First-principles data

PET-OMat-S (machine-learned potential) predicts that MnAu<sub>2</sub>Sn (space group Fm-3m) has a volume per atom of 18.9 Å^3/atom.
r²SCAN predicts that TiNiAl6 (space group C2) (-2.4% uniaxial strain along [100]) has a density of states within about 0.4 eV of the Fermi energy of 0.372 states/eV per atom, an elastic strain energy of 4.671 meV/atom and a uniaxial stress σ (positive in tension) of -4.338 GPa.
Experimentally, unstrained CdS (phase not stated) has a hole mass of 0.8 m_e (weighted average). Experimentally, unstrained CdS (sphalerite, F-43m) has a band gap of 2.4 eV. HSE gives zinc-blende CdS (space group F-43m) (+0.75% shear strain between [110] and [001]) a calculated direct band gap of 2.081 eV, a direction-averaged hole mass m<sub>h</sub> (harmonic mean) of 0.369 m_0, an elastic strain energy of 0.131 meV/atom and a shearing stress of 0.208 GPa.
HSE gives SnIrSSe<sub>3</sub> (space group Pm) (remark: doubtful: it includes the strain energy of another functional's geometry) a ΔH<sub>f</sub> of -0.38 eV atom⁻¹.